ScBN2 (C2/m) / rev-vdW-DF2 / formation enthalpy -1.26 eV per atom
CuAlPt2F12 (P-1) / DFT (r2SCAN) / formation enthalpy -2.09 eV per atom